{"formula": "hexagonal SbNbS₄", "sg": "P6̄m2", "case": "+2% (0001) biaxial strain", "xc": "PBE+D3(BJ)", "density of states within about 0.2 eV of the Fermi level [states/eV per atom]": 0.708}
{"formula": "orthorhombic CoRu", "sg": "Cmme", "xc": "LAK", "density of states within about 0.2 eV of the Fermi level [states/eV per atom]": 1.005, "mean Fermi velocity [10⁵ m/s]": 4.256, "spin polarisation near the Fermi level [%]": -27.13, "largest spin moment on one atom [μB]": 2.157}
{"formula": "hexagonal TaP", "sg": "P6̄m2", "case": "under 2.5 GPa pressure", "xc": "PBE", "density of states within about 0.2 eV of the Fermi level [states/eV per atom]": 0.141}
{"formula": "Nb2W3C2N3", "sg": "P-6m2", "case": "-2% biaxial strain in the (0001) plane", "xc": "r2SCAN", "density of states within about 0.2 eV of the Fermi level [states/eV per atom]": 0.257, "mean in-plane stress, positive in tension [GPa]": -16.79}
{"formula": "hexagonal TaWS₄", "sg": "P6̄m2", "case": "with the lattice vectors of TaWSe₄", "xc": "LAK", "density of states within about 0.2 eV of the Fermi level [states/eV per atom]": 0.398}
{"formula": "monoclinic FeCoB₂", "sg": "P2₁/m", "xc": "vdW-DF-C09", "remark": "doubtful: the average over energy may be far from the value at the Fermi level itself, and can even change the other way", "density of states within about 0.2 eV of the Fermi level [states/eV per atom]": 0.489}
{"formula": "rhombohedral LiWO₂", "sg": "R3̄m", "xc": "r2SCAN", "density of states within about 0.2 eV of the Fermi level [states/eV per atom]": 0.208, "mean Fermi velocity [10⁵ m/s]": 7.711}
{"formula": "TiInP2", "sg": "P4/mmm", "xc": "LDA", "density of states within about 0.2 eV of the Fermi level [states/eV per atom]": 0.546, "mean Fermi velocity [10⁵ m/s]": 5.013}
{"formula": "orthorhombic AuTe₂I", "sg": "Pmma", "case": "-3% (010) biaxial strain", "xc": "PBEsol", "remark": "doubtful", "density of states within about 0.2 eV of the Fermi level [states/eV per atom]": 0.131}
{"formula": "hexagonal ordered Ta₀.₂₅Nb₀.₇₅C", "sg": "P6̄m2", "case": "+1.6% (0001) biaxial strain", "xc": "PBE", "remark": "doubtful", "density of states within about 0.2 eV of the Fermi level [states/eV per atom]": 0.472, "energy relative to the unstrained cell [meV/atom]": 10.72}
{"formula": "NaCl-type LaAs", "case": "biaxially strained by -3.6% in the (001) plane, cell otherwise fixed", "xc": "r2SCAN", "remark": "doubtful", "density of states within about 0.2 eV of the Fermi level [states/eV per atom]": 0.063}
{"formula": "SrCuOTe", "sg": "Cmcm", "xc": "PBE+U", "density of states within about 0.2 eV of the Fermi level [states/eV per atom]": 0.501}
{"formula": "cubic NaHg₂", "sg": "Fd3̄m", "case": "with the lattice vectors of NaAg₂", "xc": "PBEsol", "remark": "doubtful", "density of states within about 0.2 eV of the Fermi level [states/eV per atom]": 0.299}
{"formula": "tetragonal Cd₃BN₃", "sg": "P4/mmm", "xc": "WC", "density of states within about 0.2 eV of the Fermi level [states/eV per atom]": 0.083}
{"formula": "rhombohedral Zr₂Si₃C₃Sn₂", "sg": "R3m", "xc": "LDA", "density of states within about 0.2 eV of the Fermi level [states/eV per atom]": 0.529}
{"formula": "orthorhombic TiSi", "sg": "Cmmm", "xc": "WC", "density of states within about 0.2 eV of the Fermi level [states/eV per atom]": 0.565}